Ru(acac)3 adsorbed on amorphous Si3N4 with 4.3 NH2 and 4.3 NH per nm², coverage 0.43 per nm², intact by rev-vdW-DF2//r2SCAN+rVV10 (remark: not checked against measurements; one small patch, and a learned potential made the glass; the surface is metastable, as it has a lower form) -> adsorption energy (negative if bound) -0.93 eV
tricarbonyl(1,3-cyclohexadiene)ruthenium adsorbed on amorphous SiO2 with 4.1 OH per nm², 0.69 intact molecules per nm² by rev-vdW-DF2//r2SCAN+rVV10 (remark: the same calculation in r2SCAN+rVV10 missed its lab check; one small patch, and a learned potential made the glass; the surface is metastable, as it has a lower form) -> adsorption energy (negative if bound) -0.80 eV
B2H6 adsorbed on Si(100)-(2×1), with one Cl on each dimer atom, coverage 0.85 per nm², intact by r2SCAN+rVV10 (remark: not checked against measurements) -> adsorption energy (negative if bound) -0.19 eV
hydroxylated anatase TiO2(001) (4.7 terminal OH per nm²) with adsorbed MoO2Cl2, 0.78 intact molecules per nm² by r2SCAN+rVV10 (remark: not checked against measurements; distant slab atoms move, so it may depend on the cell's size; the real surface's reconstruction is left out) -> adsorption energy (negative if bound) -1.28 eV
SF6 on the chlorinated monoclinic HfO2 (-111) surface (Cl: 2.3 terminal, 6.9 bridging per nm²), 0.76 intact molecules per nm² by ωB97M-V//r2SCAN+rVV10 (remark: not checked against measurements) -> adsorption energy (negative if bound) -0.27 eV
iPrOH adsorbed on Ru(0001), with a quarter layer of O in hcp hollows (2×2), coverage 0.99 per nm², intact by rev-vdW-DF2 (remark: not checked against measurements) -> adsorption energy (negative if bound) -1.12 eV
InMe3 adsorbed on bare α-Al2O3(0001), coverage 0.73 per nm², intact by r2SCAN+rVV10 (remark: not checked against measurements; at best metastable, as a reacted form is lower in r2SCAN+rVV10) -> adsorption energy (negative if bound) -1.12 eV
MoO2Cl2 adsorbed on Mo(110) precovered with 3.6 C2H5 per nm², 1.12 nm² cell by rev-vdW-DF2 (remark: this method missed its lab check on clean surfaces; it may split as it lands) -> adsorption energy (negative if bound) -4.48 eV, change in adsorption energy from the clean surface (positive if weaker) 0.51 eV